First-principles data

- tantalum mononitride in P-62m, No. 189, Cu dopant on a N site, chemical-potential range limited by precipitation of the pure elements or by vacancies forming spontaneously, without other compounds as competing phases: PBEsol on r2SCAN geometries (remark: not checked against measurements; may not be converged with the cell's size) solution energy of Cu under Ta-rich conditions, relative to bulk Cu 4.64 eV, solution energy of Cu under N-rich conditions, relative to bulk Cu 7.32 eV
- regular Hf-O bond near the interface of orthorhombic Hf0.5Zr0.5O2(100) on amorphous SiO2, 0.2 Å into the orthorhombic Hf0.5Zr0.5O2 from interface 1, total charge 0, reaction: among the atoms of Hf-O + HF, a step that breaks Zr-O, Hf-O, Hf-O, Hf-O, Si-O and F-H and forms Zr-O, Hf-O, Hf-O, Si-F and O-H: DFT-r2SCAN (remark: one path at one site in one model; an end point may not be fully relaxed; the path dips below its end; not checked against measurements) energy difference between final and initial states, E_f − E_i -0.08 eV
- subsurface interstitial H under the stepped Rh(211) surface, 1.4 H atoms/nm², most stable site 2.15 to 4.3 Å deep: rev-vdW-DF2 maximum host-atom displacement 0.05 angstrom, elastic strain energy stored in the host lattice 0.09 eV
- SiO2(101) (α-cristobalite, 4.9 single silanols/nm²), reaction B-O-H* + ZnEt2 → B-O-ZnEt* + C2H6 (next cycle's ligand exchange; following O-H* + BCl3 → O-BCl2* + HCl and then O-BCl2* + H2O → O-BCl(OH)* + HCl and then O-BCl(OH)* + H2O → O-B(OH)2* + HCl; the grafted B is bonded to one O of the surface), calculated in a cell of 1.63 square nanometers: r2SCAN+rVV10 saddle-point distance R(H···C) of the bond formed in the reaction 1.41 angstrom, saddle-point distance R(Zn···O) of the bond formed in the reaction 2.58 angstrom, saddle-point distance R(O···H) of the bond broken in the reaction 1.26 angstrom, saddle-point distance R(Zn···C) of the bond broken in the reaction 2.09 angstrom, TS imaginary frequency (lower bound) 1109 1/cm
- rhodium aluminide in Pm-3m, No. 221, Pd diffusion by exchange with a vacancy, Rh-site substitutional–vacancy pair, vacancy also on the Rh site: PBEsol on r2SCAN geometries (remark: not checked against measurements) E_b(solute–vacancy), with E_b > 0 for attraction 0.16 eV
- cubic Sc2O3 in Ia-3, F on O's site next to N on O's site, in its lowest form at each charge: DD-r2SCAN (remark: the supercell may bias an open shell's anisotropy; not checked against measurements) lowest of the three principal elastic dipole components, charge -1, Fermi level pinned to the VBM (positive = lattice dilation) 5.9 eV, intermediate principal value of the elastic dipole tensor (positive = expansive) for charge state -1, Fermi level at the VBM 7.8 eV, largest principal elastic dipole component, q = -1, Fermi level referenced to and set at the VBM (positive sign for lattice dilation) 10.1 eV
- a free-standing (011) film of 8 cation layers cut from polar orthorhombic (Pca21) HfO2, polar axis c, 1×2 cell, with 1 × (OH⁻ added on the positive face and H⁺ added on the negative face) per 74 Å² cell: r2SCAN+rVV10 (remark: not checked against measurements) cation interlayer relaxation Δd_1,2 vs. bulk (counted from the P+ surface) -27.1 %, cation interlayer relaxation Δd_2,3 vs. bulk (counted from the P+ surface) 19.1 %, cation interlayer relaxation Δd_3,4 vs. bulk (counted from the P+ surface) -7.7 %, cation interlayer relaxation Δd_4,5 vs. bulk (counted from the P+ surface) 5.2 %, cation interlayer relaxation Δd_5,6 vs. bulk (counted from the P+ surface) -1.3 %, cation interlayer relaxation Δd_6,7 vs. bulk (counted from the P+ surface) 8.9 %
- titanium monocarbide in Fm-3m, No. 225, Cr dopant on a Ti site: PBEsol on r2SCAN geometries atomic magnetic moment of chromium 0 μB